First-principles data

1. Sc3In5 (Cmmm), neutral indium monovacancy (site 2 of 3), 32-atom cell: r²SCAN+SOC average DOS within approximately ±0.4 eV of the Fermi level 0.614 states/eV per atom
2. RuCo2Ni2(100) surface (C2/m), 7.2 Å film: HSE06 magnetic moment per atom 1.37 μB/atom
3. In2S2Se, antimony incorporated on the selenium sublattice in a sheet, 11.1% Sb: HISS highest spin magnetic moment among all atomic sites 0.354 Bohr magnetons
4. MgTiCu4 (F-43m), neutral copper monovacancy, 24-atom cell: r2SCAN average displacement of first-nearest-neighbor atoms away from the defect site -0.071 angstrom, greatest distance moved by any host atom 0.088 angstrom